Calculated properties

the gas-phase protolysis TiCpCl3 + HI → TiCl3I + CpH
functional: transition-state theory with Eckart tunneling on r²SCAN-D4//ωB97X-D3(BJ)
remark: the same calculation in ωB97M-V missed its lab check on rates
log10(k∞/cm³ molecule⁻¹ s⁻¹) at 100 °C: -33.5
log10(k∞/cm³ molecule⁻¹ s⁻¹) at 200 °C: -29.5
log10(k∞/cm³ molecule⁻¹ s⁻¹) at 300 °C: -26.9
log10(k∞/cm³ molecule⁻¹ s⁻¹) at 400 °C: -25.1

Al(CH3CH(CH2)CH3)3* + RuCl4* → Al(CH3CH(CH2)CH3)3Cl* + RuCl3* on the Al/Ru-terminated RuAl(110) surface
functional: harmonic transition-state theory on optB88-vdW//rev-vdW-DF2
remark: the same calculation in rev-vdW-DF2 missed its lab check on barriers; only an estimate, as no saddle converged; further bonds break past the saddle
log10 of the site-normalized forward rate constant in s⁻¹ at unit coverages, 200 °C: -3.6
log10 of the site-normalized forward rate constant in s⁻¹ at unit coverages, 300 °C: -0.6
log10 of the site-normalized forward rate constant in s⁻¹ at unit coverages, 400 °C: 1.5
log10 of the backward rate constant in site⁻¹ s⁻¹ at 300 °C and unit coverages: 8.0

uncovered (100) face of Si0.5Ge0.5, reconstructed into asymmetric dimers with primitive (2×2) periodicity, O atom (bonded to 2 Si of the surface) of reacted RuO4 (split into ORu (on Ge and Si), 2 × O (on Ge and Si) and O (on Si)), areal coverage of 0.82 per square nanometer
functional: HSE06 ΔSCF on r²SCAN+rVV10 geometries
remark: not checked against measurements; one random arrangement of the alloy; other products may be lower
O 1s core-electron binding energy shift (ΔCEBE) relative to O bound to Ru in an isolated RuO4 molecule: -3.03 eV

non-crystalline In-Ga oxide of metal composition In:Ga = 3:1, Ga atom (bonded to 6 O; 2.93 Å from the defect) at interstitial H (charge -1; as H on metal; nearest metals In at 1.8 Å, In at 2.3 Å, Ga at 2.4 Å, Ga at 2.6 Å and Ga at 2.9 Å)
functional: LAK on r²SCAN geometries
remark: such values missed their lab check; a learned potential made the glass; it may ionize in a larger cell; usually not the lowest form at this charge; the sign means little, as η is near 1
C_Q(⁷¹Ga): -14.2 MHz

Ru(dmpd) adsorbed on Ru(10-15) precovered with 13.3 O per nm², 1.35 nm² cell, dmpd: 2,4-dimethylpentadienyl
functional: r²SCAN+rVV10//rev-vdW-DF2
remark: the same calculation in rev-vdW-DF2 missed its lab check on clean surfaces; the search may have missed a lower arrangement of the layer
E_form (ref. Ru(s), CH4(g), H2(g)): 6.40 eV

α-Al2O3 with a hydroxylated (0001) facet carrying terminal OH at 5.1 nm⁻² and bridged OH at 5.1 nm⁻², C atom (bonded to 3 H and C; 1.8 Å above the adsorbate-free surface's top heavy atom) of intact adsorbed acetylacetone (enol), areal coverage of 0.73 per square nanometer
functional: r²SCAN ΔSCF on r²SCAN+rVV10 geometries
remark: not checked against measurements; a bond of the surface opens
C 1s chemical shift ΔEb against C with 3 H and one C as neighbours (the heavy one at 1.50 Å) in acetylacetone vapour: 0.46 eV
initial-state part of the C 1s shift (relative to C bonded to 3 H and C in gaseous Hacac, 1.50 Å from its heavy neighbour): 1.35 eV
final-state (screening) part of the C 1s shift (relative to C bonded to 3 H and C in gaseous Hacac, 1.50 Å from its heavy neighbour): -0.89 eV

elementary step CoH(PF3)* → Co(PF3)* + H* at the Co/Si-terminated (110) surface of CoSi2
functional: rev-vdW-DF2
remark: this method missed its lab check
forward barrier Ea,fwd, referenced to the adsorbed reactant: 0.04 eV

monoclinic (P21/c) ZrO2 with N on 3.12% of the anion sites and Cl on 3.12% of the anion sites, stress-free, Zr32O60N2Cl2 cell
functional: HSE06
remark: not checked against measurements
smallest of the three pseudocubic lattice parameters: 5.189 Å
intermediate pseudocubic lattice parameter: 5.246 Å
largest pseudocubic lattice parameter: 5.327 Å

OH-terminated α-cristobalite SiO2(101) (4.9 single silanols/nm²), etch step (*NH)(*O)2SiF + HF(g) + NH3(g) → (*O)2SiF2···*NH2 + NH3(g) (HF adding across the Si-N back bond, with NH3 as the proton's relay; NH in place of one of the site's O neighbours), periodic surface cell, 1.63 nm² in area
functional: ωB97M-V//r²SCAN+rVV10 with a CCSD(T) cluster correction
remark: not checked against measurements; a proton is already shared or passed in the adsorbed state
total co-adsorption energy of the two molecules in the initial state, negative for binding: -1.28 eV

ZnF2(110), ligand transfer F* + AlCl2(CH3) → Cl* + AlFCl(CH3), which hands Cl to a top Zn atom (originally bonded to 5 F), 1.65 nm² cell
functional: ωB97M-V//r²SCAN+rVV10
remark: not checked against measurements
ΔE_ads before reaction (negative if bound): -2.69 eV
reaction energy from the separated reactants to the separated products: -0.53 eV

metathesis reaction Ti(CH3)Cl3 + SiH2Cl2 → TiH(CH3)Cl2 + SiHCl3 in the gas phase
functional: ωB97X-D3(BJ)
Ti-H bond length in the first product (bond formed by the reaction): 1.68 Å
Ti–H Mayer bond order in the first product (new bond): 0.97
q_Hirshfeld(Ti) in product 1: 0.47 e
length of the newly formed Si–Cl bond in the second product: 2.03 Å
Mayer bond index for the Si-Cl bond formed in the second product: 1.22
Hirshfeld charge at the Si center of the second product: 0.35 e

amorphous Al3O3N, reaction Al-O + HBr → Al-Br + H-O of one molecule with one Al-O bond, at one 1.76 Å bond picked as typical, with the attacked Al bonded to 2 O and 2 N, and the leaving O to 3 Al at angles of 93° and 137° to the bond
functional: transition-state theory on r²SCAN+rVV10
remark: not checked against measurements; a learned potential made the glass; other bonds change too; may be several orders of magnitude too high; the search is unsure in glasses with a metal; the attacked bond doesn't fully break; no tunnelling or back reaction
log₁₀ k (k in s⁻¹, from the reactant complex, 25 °C): 10.6
log10 per-bond rate (s⁻¹, equilibrated with 1 bar of gas, 25 °C): -75.5

(0001)-oriented hexagonal La2O3 with a hydroxylated surface carrying 10.0 OH sites per nm², surface O atom (bonded to 3 La, and to Ta of the adsorbate; 0.2 Å below the adsorbate-free surface's top heavy atom) beside the adsorbed product of the step O-H* + O-Ta(NMe2)4* → (O)2Ta(NMe2)3* + HNMe2 (earlier: Ta(NMe2)5 binds at O-H and loses NMe2 as HNMe2), areal coverage of 0.83 per square nanometer
functional: PBEsol ΔSCF on r²SCAN+rVV10 geometries
remark: its lab check passed, but had no case like this; one of several forms of this termination; the surface is metastable, as it has a lower form; the product may have lower forms; a little less sure, as it converged slowly
O 1s core ionization energy (relative to the vacuum level of the surface with no adsorbate, calibrated using one experimental peak): 532.75 eV

hydrogen interstitial (H_i) in amorphous Sn-Zn oxide with Sn:Zn = 1:1, H in a hydroxyl, charge state q = -1, hydroxyl O attached to Sn at 2.12 Å and to Zn at 2.21 Å, next O 1.88 Å from this H
functional: r2SCAN
remark: a learned potential made the glass; this method's wavenumbers just missed their lab check
harmonic ν(O-H): 3683 cm^-1
bond length d(O-H): 0.965 Å
Bader atomic charge of H: 0.58 e

2H-MoSe2 (P63/mmc) with O on 6.25% of the Se sites (2.0×10²¹ cm⁻³), bulk layered crystal, periodic array of neutral dopants, at the undoped r2SCAN+rVV10 lattice, no spin-orbit coupling
functional: HSE06 on r²SCAN+rVV10 geometries
remark: not checked against measurements
Ec(0.25 of K→H) − E_CBM in the undoped host: 0.172 eV
doped-minus-undoped energy of the conduction valley at 0.25 of the way from K to H relative to the conduction band edge: -0.285 eV
depth of the K hole valley below the top of the valence band in the undoped host: 0.274 eV
Δ(E_VBM − E_K) of the valence valley at K on doping: 0.194 eV

non-crystalline In-Zn oxide of metal composition In:Zn = 2:1, O atom (neighbours Zn at 2.07 Å (which has 4 O), In at 2.12 Å (4 O), In at 2.17 Å (6 O), In at 2.24 Å (6 O)), pristine, quenched model 1, 1 eV broadening, energies calibrated against the measured ZnO peak
functional: r²SCAN with half a core hole
remark: not checked against measurements; a learned potential made the glass
maximum cross-section σ_max of the 1st of 3 O K-edge absorption peaks: 0.99 Mb
σ_peak (O K-edge, 2nd of 3 peaks): 1.14 Mb
oxygen K-edge X-ray absorption cross section at peak 3 of 3: 0.42 Mb

bare W(110), band of the symmetric C-H stretch of CH3 bonded to C (one mode per cell) at the reacting site after the step EtSH → SEt* + H* (EtSH dissociates at a bond to H), 1.1 nm² cell
functional: r²SCAN+rVV10
remark: not checked against measurements; the product may have lower forms
IR intensity per cell with the field normal to the surface: 4.2 km/mol

N vacancy with added OH near the interface of Si3N4 on the polar faces of GaN, interface 1 (Si3N4 on Ga-polar GaN(0001)), 1.4 Å into the GaN
functional: HSE06
remark: one site in one model; a metastable level; the passivant doesn't stay bonded at the defect; includes a wider rearrangement of the stack; this method missed its lab check
Et − Ev (+2/+1), GaN: 2.97 eV
Et − Ev (+1/0), GaN: 0.82 eV

Os [P6_3/mmc, hexagonal], interstitial C (C_{i}) diffusion, along the [001] axis of maximum diffusivity
functional: r²SCAN + harmonic transition-state theory
remark: this method missed its lab check on diffusivities
common logarithm of the diffusion constant in m² s⁻¹ at 100 °C: -25.1
common logarithm of the diffusion constant in m² s⁻¹ at 400 °C: -16.8
common logarithm of the diffusion constant in m² s⁻¹ at 800 °C: -12.9
diffusion Ea (local Arrhenius slope, 400 °C): 1.39 eV
log₁₀[D₀/(m² s⁻¹)] at 400 °C: -6.3

AlI3* dissociation to AlI2* and I* on the Al/Ni-terminated NiAl(110) surface at a preadsorbed CH2CHCH2 coverage of 3.2 nm⁻², slab area 0.94 × 10⁻¹⁴ cm² per cell
functional: harmonic transition-state theory on r²SCAN+rVV10//rev-vdW-DF2
remark: the same calculation in rev-vdW-DF2 missed its lab check on clean surfaces' barriers; the surface itself rearranges; may be too fast, as any rise to the separated fragments isn't counted
log10(sr) at 300 °C, with sr the reactive sticking coefficient without blocking by the layer: 0.0

tetragonal (P42/nmc) HfO2 with Al on 6.25% of the cation sites and Nb on 6.25% of the cation sites, clamped to the polar phase's (001) plane at +2% biaxial strain, in its own lowest orientation, one quasi-random Hf28Al2Nb2O64 cell
functional: HSE06 on r²SCAN+rVV10 geometries
remark: the same calculation in r2SCAN+rVV10 missed its lab check; the tetragonal cell is distorted, and is tetragonal only on average
energy with respect to the monoclinic-phase film: 89.7 meV per formula unit

Si-Si bond scission by OH⁻(aq) in Si(OSiH3)(SiH3)2-SiH3 (a molecular model of Si under native oxide), explicit solvation by 3 further H2O, 1 mol dm⁻³ etchant, by an associative mechanism
functional: ωB97M-V/SMD//B3LYP-D4
remark: this method missed its lab check
maximum Gibbs energy rise from the reactants or any minimum to a later transition state at 25 °C: 30.5 kJ/mol
log10 of the pseudo-first-order Eyring rate constant per bond in s⁻¹ at 25 °C and 1 mol/L etchant: 7.5
decimal logarithm of the second-order Eyring rate coefficient per bond in dm³ mol⁻¹ s⁻¹ at 25 °C and infinite dilution: 7.5

metathesis reaction Mo(CH2CHCH2)4 + BH3 → MoH(CH2CHCH2)3 + BH2CH2CHCH2 in the gas phase
functional: PBE0-D3(BJ)//ωB97X-D3(BJ)
remark: not checked against measurements
H(products) − H(reactants) at 298 K: 11.4 kJ/mol

SiTi [Pnma, orthorhombic], added Cd atom, Si-site kick-out, with the displaced Si kept in the cell
functional: r2SCAN
q_Bader(Cd): -0.69 e
magnetic moment on the Cd atom: 0 μB
relaxation volume: 27.1 Å^3
nearest Cd–Si separation: 2.39 Å
nearest Cd–Ti separation: 2.66 Å